PBE0-D3(BJ)/SMD//B3LYP-D4 with 12 explicit outer waters run on aqueous half-reaction [FeF3(H2O)3] + e⁻ ⇌ [FeF3(H2O)3]⁻ (remark: the method's mean absolute error on like measurements is 0.19 V) finished: standard reduction potential vs SHE = 0.37 V
ωB97M-V/C-PCM//B3LYP-D4 with no outer waters run on aqueous half-reaction [Pt(OH)3(H2O)3]⁺ + 2 H⁺ + 2 e⁻ ⇌ [Pt(OH)(H2O)3]⁺ + 2 H2O (remark: the same calculation in ωB97M-V/SMD missed its lab check) finished: standard reduction potential vs SHE = 1.11 V
ωB97M-V/C-PCM//B3LYP-D4 with no outer waters run on aqueous half-reaction [Ir(OH)5(H2O)]⁻ + H⁺ + e⁻ ⇌ [Ir(OH)4(H2O)2]⁻ (remark: the same calculation in ωB97M-V/SMD missed its lab check) finished: standard reduction potential vs SHE = 0.35 V
PBE0-D3(BJ)/SMD//B3LYP-D4 with 12 explicit outer waters run on aqueous half-reaction [MoOF(OH)3]⁻ + H2O + H⁺ + e⁻ ⇌ [MoF(OH)4(H2O)]⁻ (remark: the method's mean absolute error on like measurements is 0.19 V) finished: standard reduction potential vs SHE = -0.37 V
ωB97M-V/C-PCM//B3LYP-D4 with no outer waters run on the aqueous half-reaction [WO(OH)3(H2O)2] + H⁺ + e⁻ ⇌ [W(OH)4(H2O)2] (remark: the same calculation in ωB97M-V/SMD missed its lab check) finished: standard reduction potential vs SHE = -0.83 V
r2SCAN-D4/SMD//B3LYP-D4 with no outer waters and a literature proton hydration energy run on the aqueous half-reaction [MoOCl2(H2O)3] + e⁻ ⇌ [MoCl2(OH)2(H2O)2]⁻ (remark: the same calculation in ωB97M-V/SMD missed its lab check; the method's mean absolute error on like measurements is 0.26 V) finished: standard reduction potential vs SHE = -0.45 V
ωB97M-V/SMD//B3LYP-D4 with 12 explicit outer waters run on aqueous half-reaction [Fe(NH3)6]³⁺ + e⁻ ⇌ [Fe(NH3)6]²⁺ (remark: the method's mean absolute error on like measurements is 0.19 V) finished: standard reduction potential vs SHE = 0.81 V
ωB97M-V/SMD//B3LYP-D4 with no outer waters run on aqueous half-reaction [CrO2Cl(OH)] + 2 H2O + 3 H⁺ + 3 e⁻ ⇌ [CrCl(OH)2(H2O)3] (remark: this method missed its lab check; the method's mean absolute error on like measurements is 0.49 V) finished: standard reduction potential vs SHE = 1.52 V
PBE0-D3(BJ)/SMD//B3LYP-D4 with 12 explicit outer waters run on the aqueous half-reaction [MoOF5]⁻ + e⁻ ⇌ [MoOF5]²⁻ (remark: the method's mean absolute error on like measurements is 0.19 V) finished: standard reduction potential vs SHE = 1.01 V
PBE0-D3(BJ)/SMD//B3LYP-D4 with 12 explicit outer waters run on the aqueous half-reaction [MoOF2(OH)3]²⁻ + H⁺ + e⁻ ⇌ [MoF2(OH)4]²⁻ (remark: the method's mean absolute error on like measurements is 0.19 V) finished: standard reduction potential vs SHE = -0.33 V
ωB97M-V/C-PCM//B3LYP-D4 with no outer waters and a literature proton hydration energy run on aqueous half-reaction [Cu(NH3)4(H2O)2]²⁺ + e⁻ ⇌ [Cu(NH3)4]⁺ + 2 H2O (remark: the same calculation in ωB97M-V/SMD missed its lab check) finished: standard reduction potential vs SHE = 0.26 V
ωB97M-V/SMD//B3LYP-D4 with 12 explicit outer waters run on aqueous half-reaction [RuOF3(OH)(H2O)] + 2 e⁻ ⇌ [RuF3(OH)3]²⁻ (remark: the method's mean absolute error on like measurements is 0.19 V; a closed shell was kept, though an open one is lower) finished: standard reduction potential vs SHE = 1.66 V